A Cr_{Fe} center (next to 3 Co, 10 Fe and 1 Ge) in CoFe6Ge [R-3m, no. 166] (1 of 24 replaced) was studied in r²SCAN, where its ΔE_sub equals 0.97 eV.
Within N12, a Pd_{Pt} center (4-fold site) in Ga4AuPt3Ba2 [P-4m2, no. 115] (1 of 12 replaced) (remark: doubtful: it includes the strain energy of another functional's geometry) is found to have a ΔE_sub of 0.11 eV.